Computed values

We ran DFT (PBE) on an As dopant on a Ge site (next to 2 Ge, 1 Ir and 5 Pt) in monoclinic IrPt3Ge2Si2 [Pm] (12.5% As-doped) and found that its near-Fermi-level density of states (DOS, window half-width ≈ 0.4 eV) is 0.285 states/eV per atom.

We ran r²SCAN+D3(BJ) on a two-dimensional crystal of monoclinic In2Ga4SeS5 [Cm] (layer count 2) and found that its energy of cleavage is 0.3 J/m^2.

When a Co dopant on a Pt site in half-Heusler TiPtGe (1/8 substitution) is calculated with DFT (PBE), the lattice parameter a is 5.949 Å, the average distance from the impurity site to the 8 nearest atoms is 2.468 Å and the atomic volume change ΔΩ/Ω0 is -1.920 %.

We ran PET-OMat-S (machine-learned potential) on a neutral Cu monovacancy in tetragonal TlCuZrN2 [P-4m2] (relative to the pure elements, supercell of 40 atoms) and found that its defect formation energy is -0.1 eV.